Al (Fm$\bar{3}$m), cleavage along a (111) plane decorated with F interstitials, 3.63 F atoms/nm² (1 per 4 primitive in-plane cells), charge-neutral supercell, cleavage plane between atomic layers 2.30 Å apart, F in the crystal prior to cleavage | r²SCAN (remark: estimated from the stress that remains) | expansion normal to the sheet 0.39 Å